First-principles data

a-Er0.6La0.4O1.5 on 4H-SiC / dielectric-dependent PBE0 (remark: a learned potential made the glass; 4f levels left out) / computed energy gap of the insulator 5.448 eV
a-Al0.9Pr0.1O1.5 on GaN / dielectric-dependent PBE0 (remark: a learned potential made the glass; 4f levels left out) / computed energy gap of the insulator 6.988 eV
a-Tb0.7B0.3O1.5 on GaN / dielectric-dependent PBE0 (remark: a learned potential made the glass; 4f levels left out) / computed energy gap of the insulator 6.337 eV
a-Al0.6Mg0.4O1.3 on single-layer WS2 / dielectric-dependent PBE0 (remark: a learned potential made the glass; this method failed its lab check) / computed energy gap of the insulator 6.855 eV
a-Ga0.6Pr0.4O0.91N0.39 on GaN / dielectric-dependent PBE0 (remark: a learned potential made the glass; 4f levels left out) / computed energy gap of the insulator 3.807 eV
amorphous Be0.7Hf0.3O1.3 on 4H-SiC / dielectric-dependent PBE0 (remark: a learned potential made the glass) / computed energy gap of the insulator 7.111 eV
amorphous Ti0.6La0.4O1.1N0.47 on GaN / dielectric-dependent PBE0 (remark: a learned potential made the glass) / computed energy gap of the insulator 3.725 eV
a-HfO1.22N0.52 on SiGe / dielectric-dependent PBE0 (remark: a learned potential made the glass; this method failed its lab check) / computed energy gap of the insulator 4.308 eV
a-Mg2Y2O5 on 4H-SiC / dielectric-dependent PBE0 (remark: a learned potential made the glass) / computed energy gap of the insulator 5.671 eV
a-Al0.6Nb0.4O1.9 on 4H-SiC / dielectric-dependent PBE0 (remark: a learned potential made the glass) / computed energy gap of the insulator 6.285 eV
a-Al0.9Ta0.1O1.6 on InAs / dielectric-dependent PBE0 (remark: a learned potential made the glass; this method failed its lab check) / computed energy gap of the insulator 7.155 eV
amorphous Hf0.8Al0.2O1.9 on InP / dielectric-dependent PBE0 (remark: a learned potential made the glass; this method failed its lab check) / computed energy gap of the insulator 6.390 eV
a-Sr0.7Tb0.3O1.15 on 4H-SiC / dielectric-dependent PBE0 (remark: a learned potential made the glass; 4f levels left out) / computed energy gap of the insulator 4.656 eV
a-Al2Mg2O5 on single-layer MoSe2 / dielectric-dependent PBE0 (remark: a learned potential made the glass; this method failed its lab check) / computed energy gap of the insulator 6.593 eV
a-Ba0.7Sc0.3O1.15 on GaAs / dielectric-dependent PBE0 (remark: a learned potential made the glass; this method failed its lab check) / computed energy gap of the insulator 4.461 eV
amorphous Sc0.9Ta0.1O1.6 on 4H-SiC / dielectric-dependent PBE0 (remark: a learned potential made the glass) / computed energy gap of the insulator 5.752 eV
a-Si0.7Ge0.3O2 on GaN / dielectric-dependent PBE0 (remark: a learned potential made the glass) / computed energy gap of the insulator 8.155 eV
a-In0.8Ga0.2O1.5 on InP / dielectric-dependent PBE0 (remark: a learned potential made the glass; this method failed its lab check) / computed energy gap of the insulator 2.798 eV
a-Al0.5Si0.5N1.17 on GaN / dielectric-dependent PBE0 (remark: a learned potential made the glass) / computed energy gap of the insulator 4.263 eV
a-B0.5Si0.5O1.07N0.46 on GaN / dielectric-dependent PBE0 (remark: a learned potential made the glass) / computed energy gap of the insulator 7.592 eV
a-Ti0.8Hf0.2O2 on InP / dielectric-dependent PBE0 (remark: a learned potential made the glass; this method failed its lab check) / computed energy gap of the insulator 4.806 eV
a-Ta0.6Ge0.4O2.3 on Ge7Sn / dielectric-dependent PBE0 (remark: a learned potential made the glass; this method failed its lab check) / computed energy gap of the insulator 6.258 eV
amorphous Hf0.7Ge0.3O2 on monolayer MoSe2 / dielectric-dependent PBE0 (remark: a learned potential made the glass; this method failed its lab check) / computed energy gap of the insulator 6.058 eV
a-Hf0.9Al0.1O1.19N0.51 on Ga2AsP / dielectric-dependent PBE0 (remark: a learned potential made the glass; this method failed its lab check) / computed energy gap of the insulator 4.380 eV
a-NbYO4 on GaN / dielectric-dependent PBE0 (remark: a learned potential made the glass) / computed energy gap of the insulator 5.452 eV
amorphous Ti0.8Hf0.2O1.22N0.52 on GaN / dielectric-dependent PBE0 (remark: a learned potential made the glass) / computed energy gap of the insulator 3.378 eV
a-B0.5Zr0.5O1.07N0.46 on 4H-SiC / dielectric-dependent PBE0 (remark: a learned potential made the glass) / computed energy gap of the insulator 4.969 eV
a-Sr0.9Ta0.1O1.15 on 4H-SiC / dielectric-dependent PBE0 (remark: a learned potential made the glass) / computed energy gap of the insulator 4.391 eV
a-P0.8Hf0.2O1.75N0.44 on GaN / dielectric-dependent PBE0 (remark: a learned potential made the glass) / computed energy gap of the insulator 7.769 eV
a-TaO1.82N0.45 on InP / dielectric-dependent PBE0 (remark: a learned potential made the glass; this method failed its lab check) / computed energy gap of the insulator 4.175 eV
amorphous Lu2Ti2O7 on GaN / dielectric-dependent PBE0 (remark: a learned potential made the glass) / computed energy gap of the insulator 5.146 eV
a-B0.9P0.1O1.6 on 4H-SiC / dielectric-dependent PBE0 (remark: a learned potential made the glass) / computed energy gap of the insulator 10.513 eV